{"compound": "Sr2InSn3", "space_group": "Cm", "method": "r²SCAN", "L*": 80, "CIELAB red-green coordinate a*": -1, "CIELAB yellow-blue coordinate b*": -2, "CIELAB chroma": 2}
{"compound": "Li7Pb2", "space_group": "P-3m1", "method": "r²SCAN", "L*": 69, "CIELAB red-green coordinate a*": 16, "CIELAB yellow-blue coordinate b*": 0.00, "CIELAB chroma": 16}
{"compound": "CaCuAu", "space_group": "P-6m2", "method": "r²SCAN", "L*": 77, "CIELAB red-green coordinate a*": 4, "CIELAB yellow-blue coordinate b*": 6, "CIELAB chroma": 8}
{"compound": "LiPtIn₂", "space_group": "Fm3̄m", "method": "r²SCAN", "L*": 73, "CIELAB red-green coordinate a*": -6, "CIELAB yellow-blue coordinate b*": -5, "CIELAB chroma": 8}
{"compound": "Sc₅Ag₃", "space_group": "P6₃/mcm", "method": "r²SCAN", "L*": 76, "CIELAB red-green coordinate a*": 5, "CIELAB yellow-blue coordinate b*": 3, "CIELAB chroma": 6}
{"compound": "ZrRh₂Ag", "space_group": "P4/mmm", "method": "r²SCAN", "L*": 81, "CIELAB red-green coordinate a*": -1, "CIELAB yellow-blue coordinate b*": -4, "CIELAB chroma": 4}
{"compound": "Y₃AuIn₂", "space_group": "P4/mmm", "method": "r²SCAN", "L*": 79, "CIELAB red-green coordinate a*": 0.00, "CIELAB yellow-blue coordinate b*": -1, "CIELAB chroma": 1}
{"compound": "SrAg₄Sb₂", "space_group": "R3̄m", "method": "r²SCAN", "L*": 76, "CIELAB red-green coordinate a*": 0.00, "CIELAB yellow-blue coordinate b*": 3, "CIELAB chroma": 3}
{"compound": "SrCaGa", "space_group": "Pnma", "method": "r²SCAN", "L*": 83, "CIELAB red-green coordinate a*": -3, "CIELAB yellow-blue coordinate b*": 16, "CIELAB chroma": 17}
{"compound": "Y₃Ir₂In", "space_group": "P4/mmm", "method": "r²SCAN", "L*": 75, "CIELAB red-green coordinate a*": 1, "CIELAB yellow-blue coordinate b*": 7, "CIELAB chroma": 7}
{"compound": "Ba₃Cu₃Si₂", "space_group": "R3̄m", "method": "r²SCAN", "L*": 71, "CIELAB red-green coordinate a*": -2, "CIELAB yellow-blue coordinate b*": 3, "CIELAB chroma": 4}
{"compound": "Sr₂AgGa₂", "space_group": "Amm2", "method": "r²SCAN", "L*": 74, "CIELAB red-green coordinate a*": 10, "CIELAB yellow-blue coordinate b*": 3, "CIELAB chroma": 10}
{"compound": "Ca₂Au₃Zn₄In", "space_group": "P4̄m2", "method": "r²SCAN", "L*": 89, "CIELAB red-green coordinate a*": -1, "CIELAB yellow-blue coordinate b*": 6, "CIELAB chroma": 6}
{"compound": "Mg₄Ru₂GeSi", "space_group": "P6̄m2", "method": "r²SCAN", "L*": 75, "CIELAB red-green coordinate a*": 1, "CIELAB yellow-blue coordinate b*": 6, "CIELAB chroma": 6}
{"compound": "Sr₂Pt₅Ge₄", "space_group": "Fmmm", "method": "r²SCAN", "L*": 75, "CIELAB red-green coordinate a*": 1, "CIELAB yellow-blue coordinate b*": 7, "CIELAB chroma": 7}
{"compound": "Zr₂AlSi", "space_group": "Amm2", "method": "r²SCAN", "L*": 74, "CIELAB red-green coordinate a*": -1, "CIELAB yellow-blue coordinate b*": 1, "CIELAB chroma": 1}
{"compound": "Sr₂Zn₅Ga", "space_group": "Cmcm", "method": "r²SCAN", "L*": 85, "CIELAB red-green coordinate a*": -3, "CIELAB yellow-blue coordinate b*": 10, "CIELAB chroma": 10}
{"compound": "HfPdPtZn", "space_group": "I4̄m2", "method": "r²SCAN", "L*": 77, "CIELAB red-green coordinate a*": 1, "CIELAB yellow-blue coordinate b*": 0.00, "CIELAB chroma": 1}
{"compound": "ZrSiAs", "space_group": "Pnma", "method": "r²SCAN", "L*": 74, "CIELAB red-green coordinate a*": 1, "CIELAB yellow-blue coordinate b*": -2, "CIELAB chroma": 2}
{"compound": "BaVN₃", "space_group": "P2₁/m", "method": "r²SCAN", "L*": 64, "CIELAB red-green coordinate a*": 6, "CIELAB yellow-blue coordinate b*": -5, "CIELAB chroma": 8}
{"compound": "La₂AgZn₅", "space_group": "Cmcm", "method": "r²SCAN", "L*": 81, "CIELAB red-green coordinate a*": 1, "CIELAB yellow-blue coordinate b*": 1, "CIELAB chroma": 2}
{"compound": "NbPt₉Al₂", "space_group": "P4/mmm", "method": "r²SCAN", "L*": 83, "CIELAB red-green coordinate a*": -2, "CIELAB yellow-blue coordinate b*": 0.00, "CIELAB chroma": 2}
{"compound": "CeRu₃Si₂", "space_group": "P6/mmm", "method": "r²SCAN", "L*": 77, "CIELAB red-green coordinate a*": 5, "CIELAB yellow-blue coordinate b*": 0.00, "CIELAB chroma": 5}
{"compound": "Pd₂ZrGa", "space_group": "Pmmn", "method": "r²SCAN", "L*": 77, "CIELAB red-green coordinate a*": 1, "CIELAB yellow-blue coordinate b*": 3, "CIELAB chroma": 3}
{"compound": "MgTa₂N₃", "space_group": "P6₃/mcm", "method": "r²SCAN", "L*": 72, "CIELAB red-green coordinate a*": 2, "CIELAB yellow-blue coordinate b*": 2, "CIELAB chroma": 3}
{"compound": "Ir₆ZnGa₅", "space_group": "Cmmm", "method": "r²SCAN", "L*": 74, "CIELAB red-green coordinate a*": 1, "CIELAB yellow-blue coordinate b*": 1, "CIELAB chroma": 2}
{"compound": "YMg₄Pd₂", "space_group": "P4₂/mnm", "method": "r²SCAN", "L*": 84, "CIELAB red-green coordinate a*": -2, "CIELAB yellow-blue coordinate b*": 4, "CIELAB chroma": 4}
{"compound": "PtAuSn₂", "space_group": "P3̄m1", "method": "r²SCAN", "L*": 87, "CIELAB red-green coordinate a*": -2, "CIELAB yellow-blue coordinate b*": 5, "CIELAB chroma": 5}
{"compound": "Hf₂FeRh", "space_group": "P4/mmm", "method": "r²SCAN", "L*": 77, "CIELAB red-green coordinate a*": 1, "CIELAB yellow-blue coordinate b*": 4, "CIELAB chroma": 5}
{"compound": "Tb₂Co₂I", "space_group": "P6₃/mmc", "method": "r²SCAN", "L*": 72, "CIELAB red-green coordinate a*": -2, "CIELAB yellow-blue coordinate b*": 2, "CIELAB chroma": 3}
{"compound": "LaMg₃Zn₂", "space_group": "C2/m", "method": "r²SCAN", "L*": 84, "CIELAB red-green coordinate a*": -2, "CIELAB yellow-blue coordinate b*": 6, "CIELAB chroma": 6}
{"compound": "CaAgAl₃", "space_group": "Cmcm", "method": "r²SCAN", "L*": 79, "CIELAB red-green coordinate a*": 2, "CIELAB yellow-blue coordinate b*": -2, "CIELAB chroma": 3}